Calculations on C$_{16}$H$_{15}$N in P2$_1$ with r2SCAN+rVV10 yield an electron mass (at 10° from the normal to the ab plane) of 1.3 m_e, an electron mass (along b) of 3.1 m_e and an electron mass (at 10° from a) of 6.3 m_e. With DFT-r2SCAN, we obtain for CaAg2SiS4 in I222 an electron mass (along a) of 0.22 m_e, an electron mass (along c) of 0.29 m_e and an electron mass (along b) of 0.55 m_e. Calculations on ZnHgS$_2$ in Pnma with r2SCAN+rVV10 yield an electron mass (along a) of 0.17 m_e, an electron mass (along b) of 0.17 m_e and an electron mass (along c) of 0.29 m_e. Calculations on UMnPb$_2$O$_6$ in C2/m with r2SCAN+U yield an electron mass (at 6° from [10−1]) of 7.6 m_e, an electron mass (along b) of 14 m_e and an electron mass (at 26° from the normal to the ab plane) of 24 m_e. With r2SCAN+rVV10, we obtain for Rb2AuHCl6 in I4/mmm an electron mass (in the ab plane) of 1.1 m_e. With r2SCAN+rVV10, we obtain for MgSrBaAsP in Cmc2$_1$ an electron mass (along a) of 0.19 m_e, an electron mass (along c) of 0.71 m_e and an electron mass (along b) of 0.88 m_e. With DFT-r2SCAN, we obtain for PbLi$_2$Na$_2$O$_4$ in C2/m an electron mass (at 8° from the normal to the ab plane) of 0.39 m_e, an electron mass (along b) of 0.41 m_e and an electron mass (at 8° from a) of 0.49 m_e. Calculations on NpCs$_2$Br$_4$F$_2$ in C2/m with r2SCAN+rVV10 yield an electron mass (along b) of 3.6 m_e.